Formula	Symmetry	Case	experiment	Functional	Remark	Result
Na2SO	P31m	-	-	PBE+D3(BJ)	-	hole effective mass m_h* harmonically averaged over directions 2.881 m0
BeHgS2	P4/mmm	-	-	PET-MAD-S 1.6 (machine-learned potential)	-	min. optical phonon freq. at Γ (imag. as negative) -368.5 cm⁻¹
ScInGa2O6	P-3m1	-2% biaxial strain in the (0001) plane	-	DFT (PBEsol)	-	volume per atom 11.0 A^3/atom
Sn3N4	I-43d	-	Sn3N4 (γ, spinel, Fd-3m): bulk modulus 149 GPa (equation of state)	rev-vdW-DF2	-	bulk elastic modulus 94 GPa
RbNb2O5	Cmmm	-	-	rev-vdW-DF2	-	density of states within about 0.2 eV of the Fermi energy 0.217 states/eV per atom
PbBrI	-	2D slab	-	DFT (PBE)	doubtful	E_vac − E_CBM 4.17 eV
ordered Sn0.5Si0.5O2	Pmn21	-	-	MACE-MPA-0 (machine-learned potential)	-	volume per atom 10.2 A^3/atom
ordered HgS0.5Te0.5	P3m1	-	-	DFT (PBEsol)	-	length of lattice vector a 4.381 angstrom; c-axis length 7.210 angstrom; density ρ 7.771 g/cm³; nearest-neighbor distance averaged over all atoms 2.618 angstrom; min. Te–1NN distance 2.773 angstrom; maximum distance from Te to its first-shell neighbors 2.819 angstrom
ordered Zr0.6Ti0.4O2	I4/mmm	-	-	DFT (PBE)	-	length of lattice vector a 3.545 angstrom; c-axis length 25.09 angstrom; density ρ 5.577 g/cm³; nearest-neighbor distance averaged over all atoms 2.158 angstrom; min. Zr–1NN distance 2.191 angstrom; maximum distance from Zr to its first-shell neighbors 2.193 angstrom
ordered In0.25Ga0.75Se0.75S0.25	P3m1	-	-	revPBE+D3(BJ)	doubtful: it includes the strain energy of another functional's geometry	formation energy -0.56 eV atom⁻¹
Bi2Se3	-	2D slab	-	vdW-DF	-	E_vac − E_CBM 5.22 eV
ordered AlAs0.2Sb0.8	R3m	-	-	PET-OMAD-S (machine-learned potential)	-	volume per atom 27.8 A^3/atom
GaBAsSb	Immm	-	-	DFT (LDA)	-	calculated bandgap 0.00 eV
PbHgSSe	P4/mmm	-	-	MACE-MPA-0 (machine-learned potential)	-	Voigt–Reuss–Hill shear modulus 19.51 GPa; E_VRH 50.90 GPa; c11 78.88 GPa; c12 40.27 GPa; c13 24.48 GPa; c33 61.46 GPa
BiSbI6	-	2D slab, +2% uniaxial strain along a shortest lattice vector	-	PET-OMat-S (machine-learned potential)	-	strain energy 0.786 meV per atom; σ_2D (uniaxial, tensile positive) 0.188 N/m
Cs3TaO8	I-42m	-	-	DFT (PBE)	doubtful: it includes the strain energy of another functional's geometry	formation energy -1.40 eV atom⁻¹
Y2AlN3	C2/m	-	-	DFT (PBE)	-	volume per atom 13.2 A^3/atom
ordered HgSe0.5Te0.5	P-4m2	+1.8% shear strain between [110] and [001]	-	WC	-	strain energy 0.521 meV per atom; shearing stress 0.323 GPa
zinc-blende Si0.5Ge0.5	F-43m	-	-	SCAN	-	bulk elastic modulus 85 GPa
Fe2NiB3	Cmcm	-4.5% biaxial strain in the (001) plane	-	DFT (PBE)	-	density of states within about 0.4 eV of the Fermi energy 0.490 states/eV per atom; spin polarization ratio near the Fermi energy -4.24 %; highest spin magnetic moment among all atomic sites 0.343 μB; strain energy 43.10 meV per atom; ⟨σ_∥⟩ (tension positive) -20.71 GPa
Mn2Au3Ni3	P-4m2	-	-	DFT (PBE)	-	highest spin magnetic moment among all atomic sites 3.870 μB
Ag2FeGaF7	Imma	-	-	PBE+U	-	length of lattice vector a 7.407 angstrom; unit-cell parameter b 10.67 angstrom; c-axis length 7.925 angstrom
MgAg2SiS4	I-4	-	-	DFT (LDA)	-	calculated bandgap 1.61 eV
TbCr9Cd2	P4/mbm	-	-	DFT (PBE)	-	length of lattice vector a 8.362 angstrom; c-axis length 5.149 angstrom